Calculated properties

CdHgBeZnS$_{4}$ (Cm) by PBE -> ΔE$_{mix}$ vs. P3m1 CdHgZn$_{2}$S$_{4}$ and P3m1 CdHgBe$_{2}$S$_{4}$ -1.225 meV per atom